First-principles data

Os replacing Al in wurtzite AlN (charge -1, spin 1, about C3v symmetry, nucleus: Al with 4 N at 1.87 to 1.93 Å, 3.27 Å from the atom with the most spin, mean of 3 alike) was studied in r2SCAN on HSE06 geometries, where its ²⁷Al quadrupolar coupling constant equals 4.70 MHz and its net spin within the atom's Voronoi cell equals 0.004 electrons.
Mg replacing Al in θ-Al2O3 (space group C2/m, monoclinic) (charge 0, spin 1/2, on the Al site with 6 O at a mean 1.93 Å, about C1 symmetry, nucleus: Al with 4 O at 1.73 to 1.83 Å, 1.83 Å from the atom with the most spin) was studied in r2SCAN on HSE06 geometries (remark: HSE06, which gave the structure, may spread the hole too far), where its ²⁷Al quadrupolar coupling constant equals 8.63 MHz and its net spin within the atom's Voronoi cell equals -0.005 electrons.